First-principles data

* YScN₂ [P4/mmm]: GGA-PBEsol ΔE_f -1.90 eV per atom
* Al₂PAs [R3m]: GGA-PBEsol ΔE_f -0.50 eV per atom
* LaScO3 [I4/mcm]: BLYP (remark: doubtful: it includes the strain energy of another functional's geometry) ΔE_f -3.64 eV per atom
* Cd₈S₃Se₅ [C2/m]: PW91 ΔE_f -0.55 eV per atom
* Hf₂S₂SeTe [P3m1]: rev-vdW-DF2 ΔE_f -1.22 eV per atom
* WPt₃Si₄ [Pm]: r²SCAN ΔE_f -0.51 eV per atom
* HfWC₂ [P4/mmm]: GGA-PBEsol ΔE_f -0.45 eV per atom
* Pb₂InSbO₆ [P4/mmm]: MACE-MPA-0 (machine-learned potential) ΔE_f -1.40 eV per atom
* InB₂N₃ [Fmm2]: rev-vdW-DF2 ΔE_f -0.62 eV per atom
* ScSbSeTe₂, ultrathin sheet: GGA-PBE ΔE_f -0.75 eV per atom
* Bi2Sb2Se3Te3 [R3m]: PBE+D3(BJ) ΔE_f -0.27 eV per atom
* SnGeBi2Te5 [R3m]: rev-vdW-DF2 ΔE_f -0.19 eV per atom
* Cu₂NiAg [F4̄3m]: GGA-PBE ΔE_f 0.16 eV per atom
* cubic perovskite PbTiO₃, Pmmm initial structure: GGA-PBE ΔE_f -2.29 eV per atom [observed: PbTiO3 (tetragonal, P4mm): formation enthalpy -1145.2 kJ/mol (298 K)]
* RuPdSi₂ [P2₁]: r²SCAN (remark: doubtful: it includes the strain energy of another functional's geometry) ΔE_f -0.55 eV per atom
* fluorite-type Al₂Cu, initially in the Fm-3m phase: GGA-PBEsol ΔE_f -0.18 eV per atom [observed: Al2Cu (θ, I4/mcm): formation enthalpy -40.2 kJ/mol, or -0.139 eV/atom]
* AlB₇P₈ [Fmm2]: r²SCAN+D3(BJ) ΔE_f 0.05 eV per atom
* huntite-type YGa₃B₄O₁₂ [R32]: GGA-PBE ΔE_f -2.37 eV per atom
* Ag₂TaNbO₆ [C2]: LDA (remark: doubtful: it includes the strain energy of another functional's geometry) ΔE_f -2.15 eV per atom
* Ga6AsN5 [P31m]: SevenNet-0 (machine-learned potential) ΔE_f -0.22 eV per atom
* W2CoNi [Pmmm]: GGA-PBEsol ΔE_f 0.02 eV per atom
* Tm3Co3Ga8 [Immm]: GGA-PBE ΔE_f -0.49 eV per atom
* SnGeSe₂, ultrathin sheet: MS2 (remark: doubtful: it includes the strain energy of another functional's geometry) ΔE_f -0.25 eV per atom
* Ru₂CoNiSi₈ [P4mm]: MACE-MPA-0 (machine-learned potential) ΔE_f -0.38 eV per atom
* Ba2OsAlS6 [Fm-3m]: r²SCAN ΔE_f -1.17 eV per atom
* Mg₂PBr [P6̄m2]: GGA-PBEsol ΔE_f -0.77 eV per atom
* NaFeHf₂O₆ [I4̄2m]: GGA-PBEsol (remark: not the ground state) ΔE_f -2.55 eV per atom
* Co₆PtNi [P4/mmm]: PW91 (remark: doubtful: it includes the strain energy of another functional's geometry) ΔE_f 0.01 eV per atom
* TiTa [P-3m1]: PET-OMAD-S (machine-learned potential) ΔE_f 0.13 eV per atom
* In₁₀GaGe [C2]: r²SCAN (remark: doubtful: it includes the strain energy of another functional's geometry) ΔE_f 0.09 eV per atom
* TiSiTe₂ [Pmm2]: PET-MAD-S 1.6 (machine-learned potential) (remark: doubtful: it includes the strain energy of another functional's geometry) ΔE_f -0.27 eV per atom
* MgPb₄S₃Se₂ [Cm]: GGA-PBE ΔE_f -0.68 eV per atom